Calculated properties

crystal & method & remark & result \\
\hline
hexagonal V$_{2}$AlC(0001) on top of MAX-phase Ti$_{2}$AlN(0001) & r2SCAN+rVV10 & - & work of separation 5.60 J/m²; shortest distance across 2.88 Å; contact potential -0.0819 eV \\
trigonal Ag$_{2}$BaS$_{2}$(0001) on top of rhombohedral Bi$_{2}$Te$_{3}$(0001) & r2SCAN+rVV10 & - & work of separation 0.516 J/m²; shortest distance across 2.85 Å; interface dipole 0.492 eV \\
baddeleyite-type ZrO$_{2}$(111) covered by Pd(001) & r2SCAN+rVV10 & this method failed a lab check: a work of adhesion's change between two substrates & work of separation 1.32 J/m²; work of adhesion (at most twice the metal's surface energy) 1.32 J/m²; contact angle 112 degrees \\
trigonal Te(10$\bar{1}$0) on top of rhombohedral GeTe(11$\bar{2}$0), fit 2 & r2SCAN+rVV10 & - & work of separation 0.313 J/m²; shortest distance across 3.10 Å; interface dipole -0.122 eV \\